Simulation summary

With PBEsol, we obtain for the rock salt OSr (001) surface (13.0-Å-thick slab) (remark: doubtful: it includes the strain energy of another functional's geometry) a surface energy γ of 0.61 J m-2.
With LDA, we obtain for neutral antisite indium on the gallium sublattice in GaInO₃ (P6₃/mmc) (30 atoms per supercell, pure elements as reference) (remark: doubtful: it includes the strain energy of another functional's geometry) a formation energy E_f of 0.75 eV.
With PBEsol, we obtain for AlCo (P2₁3) a lattice constant a of 4.545 Å.
With PBEsol, we obtain for Bi₂O₂Te (I4/mmm) an electronic density of states near the Fermi level (within about 0.4 eV) of 0.054 states/eV per atom.